DFT results

Within PET-MAD-S 1.6 (machine-learned potential), InB$_{7}$N$_{8}$ (Amm2) (remark: doubtful: it includes the strain energy of another functional's geometry) is found to have an E$_{f}$ of -0.86 eV/atom.
Within DFT (PBEsol), FeGeSSe (Pmc2$_{1}$) (remark: not the ground state) is found to have an E$_{f}$ of -0.05 eV/atom.
Within DFT-LDA, Ag$_{2}$H (P-3m1) is found to have an E$_{f}$ of 0.10 eV/atom.
AlB2As3 (Fmm2) was studied in PET-MAD-S 1.6 (machine-learned potential) (remark: doubtful: it includes the strain energy of another functional's geometry), where its E$_{f}$ equals 0.29 eV/atom.
ZrPt$_{2}$Si$_{3}$ (Pmc2$_{1}$) was studied in DFT (r2SCAN), where its E$_{f}$ equals -0.69 eV/atom.
ScGe$_{2}$NbO$_{6}$ (Amm2) was studied in MACE-MPA-0 (machine-learned potential), where its E$_{f}$ equals -2.32 eV/atom.
Within rev-vdW-DF2, CrMo$_{3}$O$_{12}$ (Pm) is found to have an E$_{f}$ of -1.97 eV/atom.
Within DFT (PBE), Mn2Rh7Cu19 (P4/mmm) is found to have an E$_{f}$ of 0.01 eV/atom.
hexagonal ZnTe (P6$_{3}$mc) was studied in DFT-LDA, where its E$_{f}$ equals -0.40 eV/atom. In the lab, ZnTe (F-43m) shows a formation enthalpy of -28.5 kcal/mol (298 K).
Within r2SCAN+D3(BJ), Au$_{2}$ZnSiH$_{8}$ (P3m1) is found to have an E$_{f}$ of 0.44 eV/atom.
Mg$_{2}$Zn$_{3}$O$_{5}$ (R3m) was studied in DFT (PBEsol), where its E$_{f}$ equals -1.96 eV/atom.
Within PBE+U, CoTaO4 (I41md) is found to have an E$_{f}$ of -2.43 eV/atom.